Computed values

## Al$_{2}$PdFe (space group P4/mmm)
r2SCAN meta-GGA results
largest atom-resolved magnetic moment: 1.38 Bohr magnetons
saturation magnetic polarisation J$_{s}$: 0.00 T
absolute value of the spin polarization at E$_{F}$: 0.00 %
energy advantage of parallel spin alignment over the best alternative arrangement: -228.8 meV per magnetic atom

## FeY$_{2}$S$_{4}$ (space group P-1)
r²SCAN+rVV10 results
largest atom-resolved magnetic moment: 3.37 Bohr magnetons
saturation magnetic polarisation J$_{s}$: 0.00 T
absolute value of the spin polarization at E$_{F}$: 0.00 %

## Ni$_{5}$LaSr$_{9}$O$_{20}$ (space group Imm2)
r2SCAN meta-GGA results
remark: the magnetic order is undecided
largest atom-resolved magnetic moment: 0.54 Bohr magnetons
saturation magnetic polarisation J$_{s}$: 0.05 T
absolute value of the spin polarization at E$_{F}$: 13 %
energy advantage of parallel spin alignment over the best alternative arrangement: 0.0 meV per magnetic atom

## Mn$_{2}$Na$_{3}$P$_{3}$ (space group P2$_{1}$/c)
r2SCAN meta-GGA results
largest atom-resolved magnetic moment: 3.74 Bohr magnetons
saturation magnetic polarisation J$_{s}$: 0.00 T
energy advantage of parallel spin alignment over the best alternative arrangement: -550 meV per magnetic atom

## Ir2WTe6 (space group P-31m)
r²SCAN+rVV10 results
largest atom-resolved magnetic moment: 1.39 Bohr magnetons
saturation magnetic polarisation J$_{s}$: 0.00 T
absolute value of the spin polarization at E$_{F}$: 0.00 %
energy advantage of parallel spin alignment over the best alternative arrangement: -17 meV per magnetic atom

## Sn$_{4}$CoK$_{3}$ (space group Pmmn)
r2SCAN meta-GGA results
largest atom-resolved magnetic moment: 1.89 Bohr magnetons
saturation magnetic polarisation J$_{s}$: 0.00 T
energy advantage of parallel spin alignment over the best alternative arrangement: -87 meV per magnetic atom

## RuBa$_{3}$O$_{5}$ (space group Pnnm)
r2SCAN meta-GGA results
remark: the magnetic order is undecided
largest atom-resolved magnetic moment: 1.08 Bohr magnetons
saturation magnetic polarisation J$_{s}$: 0.00 T
absolute value of the spin polarization at E$_{F}$: 0.00 %
energy advantage of parallel spin alignment over the best alternative arrangement: -5 meV per magnetic atom

## MoNi$_{2}$Se$_{5}$ (space group P3m1)
r²SCAN+rVV10 results
remark: the magnetic order is undecided
largest atom-resolved magnetic moment: 0.20 Bohr magnetons
saturation magnetic polarisation J$_{s}$: 0.01 T
absolute value of the spin polarization at E$_{F}$: 1 %
energy advantage of parallel spin alignment over the best alternative arrangement: 0.0 meV per magnetic atom